First-principles data

Task: estimate the vdW-DF2 result for Mo$_2$W$_2$Se$_3$S$_5$ [Cm, #8].
Answer: mixing enthalpy with respect to P$\bar{6}$m2 MoWSe$_4$ and P$\bar{6}$m2 MoWS$_4$ -1.620 meV per atom